Computed values

DFT (PBEsol) gives the (100) surface of AuCu2Zn (I-4m2) (5.6 Å film) a density of states within about 0.2 eV of the Fermi energy of 0.328 states/eV per atom.
hybrid DFT (HSE06) gives Bi substituting for Te in SrLaAgSTe2 (Cmcm) (1 in 12) a calculated highest occupied to lowest unoccupied eigenvalue gap of 0.000 eV.